Calculated properties

compound & functional & remark & result \\
\hline
a-Nb$_{0.8}$Hf$_{0.2}$O$_{2.4}$ gate dielectric on InAs & r²SCAN with hybrid band edges & a learned potential made the glass; this method failed its lab check & E$_{c}$(insulator) - E$_{c}$(semiconductor) 2.033 eV; E$_{v}$(semiconductor) - E$_{v}$(insulator) 2.87 eV \\
Pt on a GaSb(001) substrate & r²SCAN with HSE06 band edges & this method failed a lab check: a barrier's change between two contacts on one III–V crystal; this method failed a lab check: a barrier's change between two nitrides or other such compounds on Si or Ge & n-type SBH 0.45 eV; p-type SBH 0.09 eV \\
Co(0001) deposited on Li$_{2}$CO$_{3}$(001) & r²SCAN+rVV10 with HSE06 band edges & - & n-type SBH 4.38 eV \\
Pt7Cu on GaP(001) & r²SCAN with HSE06 band edges & this method failed its lab check & n-type SBH 1.21 eV; p-type SBH 1.03 eV \\
PtTe on a 4H-SiC(000-1) substrate & r²SCAN with HSE06 band edges & this method failed its lab check & n-type SBH 1.46 eV; p-type SBH 1.68 eV \\
Ta on GaSb(001) & r²SCAN with HSE06 band edges & this method failed a lab check: a barrier's change between two contacts on one III–V crystal; this method failed a lab check: a barrier's change between two nitrides or other such compounds on Si or Ge & n-type SBH 0.48 eV; p-type SBH 0.06 eV \\
Ni$_{3}$Si on a Si(111) substrate, with interfacial C & r²SCAN with HSE06 band edges & this method failed its lab check & n-type SBH 0.60 eV; p-type SBH 0.52 eV \\
LaPd$_{3}$ on a 4H-SiC(0001) substrate & r²SCAN with HSE06 band edges & this method failed its lab check & n-type SBH 1.03 eV; p-type SBH 2.11 eV \\
Pd(111) deposited on LiYF$_{4}$(112) & r²SCAN+rVV10 with HSE06 band edges & - & n-type SBH 4.74 eV \\
Ti$_{2}$Ga on a Ge(111) substrate & r²SCAN with HSE06 band edges & this method failed its lab check & n-type SBH 0.68 eV; p-type SBH -0.03 eV \\
a-Si$_{0.9}$Al$_{0.1}$O$_{1.95}$ gate dielectric on 4H-SiC & r²SCAN with hybrid band edges & a learned potential made the glass; this method failed a lab check: barrier for electrons & E$_{c}$(insulator) - E$_{c}$(semiconductor) 2.82 eV \\
film of cubic HfN(100) on hexagonal MoSe$_{2}$(0001) & r²SCAN+rVV10 with HSE06 band edges & this method failed a lab check: a barrier's change between two metals on one substrate & n-type SBH 0.39 eV; p-type SBH 1.01 eV \\